Crystal	Space group	System	Method	Remark	Result
(001)-oriented YZr5In6 surface	Immm	thickness t = 20.0 Å	optPBE-vdW	-	theoretical band gap 0.0 eV
hcp Ag	P63/mmc	-	optB88-vdW	-	density of states within about 0.4 eV of the Fermi level 0.277 states/eV per atom
(001)-oriented Ta2Pd surface	Fmmm	thickness t = 12.8 Å	DFT (r2SCAN)	-	density of states within about 0.2 eV of the Fermi level 0.945 states/eV per atom
(100)-oriented Sr2ZnWO6 surface	I4/m	thickness t = 8.3 Å	DFT (LDA)	-	ionization energy 5.3 eV
Ba2ScZrO6	Fm-3m	-	DFT (r2SCAN)	-	density of states within about 0.4 eV of the Fermi level 0.720 states/eV per atom
K3ZnF6	I4/m	neutral Li interstitial, 30-atom cell, from the pure elements	DFT (r2SCAN)	-	defect formation energy -5.1 eV
AuAg4	I4/m	(110) surface, 9.1 Å film	hybrid DFT (HSE06)	-	density of states within about 0.2 eV of the Fermi level 0.237 states/eV per atom
YZnSn2	-	(100)-oriented slab, thickness ≈ 9 Å, In substituted for the outermost Sn	HISS	doubtful	work function 4.2 eV
Na2HgSe2	I4/mmm	-	hybrid DFT (HSE06)	-	lattice constant a 4.263 Å; lattice constant c 16.52 Å; density 4.474 g/cm³; mean distance to the nearest neighbour 2.673 Å; shortest distance between two atoms 2.434 Å
MoPtPd	-	(110) film, about 11 Å thick (on the ordered crystal's own axes), with Ag for the outermost Pd	hybrid DFT (HSE06)	-	density of states within about 0.2 eV of the Fermi level 0.455 states/eV per atom
PdSnS	Pca21	-	DFT (r2SCAN)	doubtful: the gap is so narrow that the bands may be inverted	mean electron mass 0.66 m_e
IrRhPd	P-3m1	neutral vacant rhodium site (VRh), 54-atom supercell, referenced to the pure elements	DFT-PBEsol	doubtful	defect formation energy 2.0 eV